DFT results

crystal, space group, case, method, remark, result
Cs2Mg2SbBi, P4mm, -, PET-OMat-S (machine-learned potential), without LO-TO splitting, highest phonon wavenumber at q = 0 (without LO–TO splitting) 234 cm^-1
Mn3PtN, P-4m2, -, DFT-PBEsol, -, unit-cell edge length a 3.848 angstrom; lattice constant c 3.808 angstrom; theoretical density 11.01 g/cc; average nearest-neighbor distance 2.059 angstrom
MgZn2S3, P3m1, +0.5% biaxial strain in the (0001) plane, optPBE-vdW, -, strain energy 0.306 meV/atom; mean in-plane stress σ∥ (positive = tensile) 0.624 GPa
Zr2AuGa, Cmmm, -, DFT-HSE06, -, mean atomic volume 19.2 A^3/atom